Calculated properties

Sc3Ge2 (211) in P4/mbm was studied in r²SCAN, where its r²SCAN adsorption energy E_ads of molecularly adsorbed NH3 equals -1.43 eV.
Within r²SCAN, SnDy4Te3 (100) in I4/mmm is found to have a r²SCAN adsorption energy E_ads of molecularly adsorbed NH3 of -1.05 eV.
Within r²SCAN, NiFe3Mo6N2 (110) in P21 is found to have a r²SCAN adsorption energy E_ads of molecularly adsorbed NH3 of -1.30 eV.
Sc5GeS4 (001) in I4/m was studied in r²SCAN, where its r²SCAN adsorption energy E_ads of molecularly adsorbed NH3 equals -0.93 eV.
Within r²SCAN, CuSr (110) in Pm-3m is found to have a r²SCAN adsorption energy E_ads of molecularly adsorbed NH3 of -0.71 eV.
Within r²SCAN, NbSi (111) in Cmcm is found to have a r²SCAN adsorption energy E_ads of molecularly adsorbed NH3 of -0.82 eV.
MnCuLiO4 (110) in Imma was studied in r²SCAN, where its r²SCAN adsorption energy E_ads of molecularly adsorbed NH3 equals -1.17 eV.
BiCoTi (110) in F-43m was studied in r²SCAN, where its r²SCAN adsorption energy E_ads of molecularly adsorbed NH3 equals -1.16 eV.
Within r²SCAN, Pb4Hg (0001) in R-3m is found to have a r²SCAN adsorption energy E_ads of molecularly adsorbed NH3 of -0.13 eV.
The (110) surface of FeGa4Al in I4/mcm was studied in r²SCAN, where its r²SCAN adsorption energy E_ads of molecularly adsorbed NH3 equals -0.71 eV.
AlTa3 (211) in Pm-3n was studied in r²SCAN, where its r²SCAN adsorption energy E_ads of molecularly adsorbed NH3 equals -1.45 eV.
Within r²SCAN, GaTi4C2 (130) in Cmcm is found to have a r²SCAN adsorption energy E_ads of molecularly adsorbed NH3 of -1.21 eV.
The (101) surface of Nb4BeC2 in C2/m was studied in r²SCAN, where its r²SCAN adsorption energy E_ads of molecularly adsorbed NH3 equals -1.06 eV.
MnP-type NiSi (011) was studied in r²SCAN, where its r²SCAN adsorption energy E_ads of molecularly adsorbed NH3 equals -0.92 eV.
Within r²SCAN, Tm3S2 (01-15) in R-3m is found to have a r²SCAN adsorption energy E_ads of molecularly adsorbed NH3 of -1.01 eV.
The (101) surface of ErCoSi in Pnma was studied in r²SCAN, where its r²SCAN adsorption energy E_ads of molecularly adsorbed NH3 equals -1.01 eV.
Within r²SCAN, the (100) surface of LiSc3Se4 in I4/mmm is found to have a r²SCAN adsorption energy E_ads of molecularly adsorbed NH3 of -0.95 eV.
Within r²SCAN, Sc3LiTe4 (100) in I4/mmm is found to have a r²SCAN adsorption energy E_ads of molecularly adsorbed NH3 of -1.03 eV.
AlZn7Y2 (112) in P4mm was studied in r²SCAN, where its r²SCAN adsorption energy E_ads of molecularly adsorbed NH3 equals -1.17 eV.
Hg5Gd3 (111) in Cmcm was studied in r²SCAN, where its r²SCAN adsorption energy E_ads of molecularly adsorbed NH3 equals -1.09 eV.
Sn6Co4Mn (10-1) in Cm was studied in r²SCAN, where its r²SCAN adsorption energy E_ads of molecularly adsorbed NH3 equals -0.99 eV.
Within r²SCAN, Hf2CBi (11-20) in P63/mmc is found to have a r²SCAN adsorption energy E_ads of molecularly adsorbed NH3 of -1.33 eV.
Within r²SCAN, CoPrB (100) in P4/nmm is found to have a r²SCAN adsorption energy E_ads of molecularly adsorbed NH3 of -0.98 eV.
Within r²SCAN, the (10-10) surface of V3GaC2 in P63/mmc is found to have a r²SCAN adsorption energy E_ads of molecularly adsorbed NH3 of -1.01 eV.